Simulation summary

Crystal & Symmetry & System & Functional & Remark & Result \\
\hline
m-hafnium oxide & - & nearest-neighbor $\mathrm{N_{O}}$–$\mathrm{H_{i}}$ pair, 3-coordinate O site, mean O–Hf bond length 2.08 Å, spin-only moments 1 μB (charge +1) and 0 μB (charge 0) & DD-r²SCAN & one charge is never the lowest (negative U); the host also self-traps holes; from an extrapolated curve; such barriers missed their lab check, and real ones can be far lower & classical capture barrier from the configuration-coordinate curves (hole capture at charge 0) 0.05 eV \\
zinc-blende SiGe & F-43m & W on Si's site, an ordered alloy, net spin 2 μB at charge 0 and 1 μB at charge -1 & r2SCAN meta-GGA & the same atoms are lower as another defect; the spin is unsure; one charge would lose its carrier to a band; such barriers missed their lab check, and real ones can be far lower & classical capture barrier from the configuration-coordinate curves (electron capture at charge 0) 0.07 eV; Marcus capture barrier (electron capture at charge 0) 0.07 eV \\